According to rev-vdW-DF2 on r²SCAN+rVV10 geometries, Na (single atom) / free-standing pristine 1L GaSe (remark: not checked against measurements) has an E$_{b}$ for penetration through the sheet, from the landing site of 1.78 eV.
At the r²SCAN+rVV10 level, HfCl4 adsorbed on a full inhibitor layer of bis(dimethylamino)dimethylsilane (bound by SiMe2(NMe2)2 + H* → SiC4H12N* + C2H7N; 2.3 per nm²), less one molecule per cell, on hydroxylated ($\bar{1}$11) surface of monoclinic ZrO$_{2}$, with 4.5 bridging OH groups per nm² (in-plane cell area 1.33 nm²) (remark: not checked against measurements; includes a rearrangement of the surface) shows an adsorption energy of the intact molecule, negative when bound of -3.29 eV.
At the r²SCAN with spin–orbit coupling + Boltzmann transport with a constant relaxation time level, Sn$_{2}$Au$_{2}$Sr (space group P4/nmm) (at the r2SCAN equilibrium geometry) (remark: the same calculation in r2SCAN missed its lab check on Hall coefficients for a constant mean free path) shows a low-field Hall coefficient R$_{0}$ for H ∥ a at T = 295 K of 4.87 ×10⁻¹⁰ m³/C, an initial slope dρ_H/dB of the ordinary Hall resistivity at 295 K for B ∥ c (negative if electron-like) of -1.92 ×10⁻¹⁰ m³/C and an ordinary R$_{H}$ at 295 K (low-field limit, directional average, negative if electron-like) of 2.60 ×10⁻¹⁰ m³/C.
According to rev-vdW-DF2, the band of the bend of SiH bonded to Ge and two Si (2 modes per cell) at the reacting site before the step SiH2Cl2(g) → SiH2Cl* + Cl* (at two bonded surface atoms (bare Ge and bare Ge)) on otherwise H-terminated Si(110) (1.3 nm² per periodic cell) (remark: not checked against measurements) has an out-of-plane IR intensity per cell of 2.2 km/mol.
At the optB88-vdW//rev-vdW-DF2 level, Al(C2H5)(acac) adsorbed on Al-terminated RuAl(100) (acac: acetylacetonate) (remark: the same calculation in rev-vdW-DF2 missed its lab check) shows a ΔE$_{form}$ (ref. Al(s), CH$_{4}$(g), H$_{2}$O(g), H$_{2}$(g)) of 2.18 eV.
At the r²SCAN level, substitutional Tc on the Ga site in monoclinic gallium(III) oxide (at the Ga site with 6 O neighbors (average distance 2.00 Å), spin moment 2 μB in the +2 charge state and 3 μB in the +1 charge state) (remark: from an extrapolated curve; such values missed their lab check) shows an energy released on relaxing charge state +2 from the equilibrium geometry of charge state +1 to its own of 0.74 eV and a S$_{HR}$ in charge state +2, from the geometry of charge state +1 of 14.
According to harmonic transition-state theory on rev-vdW-DF2, the detachment of a ligand from Ru(acac)3* to form Ru(acac)2* and acac* on the (0001) facet of ruthenium (acac: acetylacetonate) (remark: this method missed its lab check on barriers; DFT didn't follow the whole path) has a log10 of the backward rate constant in site⁻¹ s⁻¹ at 300 °C and unit coverages of -5.1 and a base-10 logarithm of the reactive sticking coefficient at 300 °C of 0.0.
At the ωB97M-V//r²SCAN+rVV10 level, the reaction Hf(OCH3)3* + Cl* → Hf vacancy + HfCl(OCH3)3(g) at a top Hf atom (originally bonded to 4 O and 3 Cl) on chlorinated monoclinic HfO2(-111), with 9.2 Cl per nm² (1.31 nm² cell) (remark: not checked against measurements; includes the strain of a crowded layer; may include a rearrangement of the surface) shows an etch product desorption energy of 3.46 eV.